Simulation summary

CSi5 in C2/m was studied in LDA, where its density of states within about 0.4 eV of the Fermi level equals 0.084 states/eV per atom.
CsRb3H4 in Pm-3m was studied in GGA-PBEsol, where its hole mass (harmonic mean over directions) equals 0.718 m_e, its shear modulus (Hill average) equals 8.55 GPa, its Young's modulus (Hill average) equals 20.68 GPa, its highest zone-centre vibration of the computed cell equals 596.7 cm⁻¹ and its energy of mixing from CsH and RbH in the Fm-3m structure equals 9.328 meV/atom.